Calculated properties

Task: estimate the r2SCAN+rVV10 with HSE06 band edges result for a trigonal SrMg2As2(10-11)/tetragonal AlInAs2(112) [zincblende (110)] stack.
Answer: ΔE_v (SrMg2As2 relative to AlInAs2) 0.129 eV and ΔE_c (SrMg2As2 relative to AlInAs2) 0.589 eV

Q: What does r2SCAN+rVV10 with HSE06 band edges give for a cubic LiBr(100)/cubic Si(100) stack, coincidence cell 2?
A: The ΔE_v (LiBr relative to Si) is -2.92 eV and the ΔE_c (LiBr relative to Si) is 2.10 eV.

Q: What does r2SCAN+rVV10 with HSE06 band edges give for a cubic SnF3(111)/hexagonal PbI2(0001) [4H polytype] stack?
A: The ΔE_v (SnF3 relative to PbI2) is -0.865 eV and the ΔE_c (SnF3 relative to PbI2) is 0.908 eV.

Q: What does r2SCAN+rVV10 with HSE06 band edges give for an orthorhombic Cu3PSe4(010)/cubic CeO2(111) stack?
A: The ΔE_v (Cu3PSe4 relative to CeO2) is 2.30 eV and the ΔE_c (Cu3PSe4 relative to CeO2) is -0.108 eV.

Q: What does r2SCAN+rVV10 with HSE06 band edges give for a tetragonal Sm2O2Te(101)/cubic Si(100) stack, coincidence cell 3 (remark: 4f levels left out)?
A: The ΔE_v (Sm2O2Te relative to Si) is -0.445 eV and the ΔE_c (Sm2O2Te relative to Si) is 0.465 eV.

Task: estimate the r2SCAN+rVV10 with HSE06 band edges result for a cubic BaZrO3(100)/cubic BaSnO3(100) stack.
Answer: ΔE_v (BaZrO3 relative to BaSnO3) 0.174 eV and ΔE_c (BaZrO3 relative to BaSnO3) 2.27 eV

Q: What does r2SCAN+rVV10 with HSE06 band edges give for a cubic RbI(100)/rhombohedral B6O(01-12) stack?
A: The ΔE_v (RbI relative to B6O) is -1.80 eV and the ΔE_c (RbI relative to B6O) is 0.000177 eV.

Task: estimate the r2SCAN+rVV10 with HSE06 band edges result for a trigonal Mg3Nb6O11(11-20)/cubic Si(110) stack.
Answer: ΔE_v (Mg3Nb6O11 relative to Si) 0.114 eV and ΔE_c (Mg3Nb6O11 relative to Si) 0.180 eV

Task: estimate the r2SCAN+rVV10 with HSE06 band edges result for F-43m GaAs(110) on R-3m Sr2NBr(10-14).
Answer: ΔE_v (GaAs relative to Sr2NBr) 0.564 eV and ΔE_c (GaAs relative to Sr2NBr) -1.01 eV

Q: What does r2SCAN+rVV10 with HSE06 band edges give for Fm-3m Rb2TeCl6(100) on Pbca HfO2(010)?
A: The ΔE_v (Rb2TeCl6 relative to HfO2) is 0.387 eV and the ΔE_c (Rb2TeCl6 relative to HfO2) is -2.55 eV.

Task: estimate the r2SCAN+rVV10 with HSE06 band edges result for a cubic InP(110)/monoclinic As2S3(010) stack.
Answer: ΔE_v (InP relative to As2S3) 0.998 eV and ΔE_c (InP relative to As2S3) -0.324 eV

Q: What does r2SCAN+rVV10 with HSE06 band edges give for a tetragonal PtS(101)/cubic KCl(100) stack?
A: The ΔE_v (PtS relative to KCl) is 2.86 eV and the ΔE_c (PtS relative to KCl) is -2.16 eV.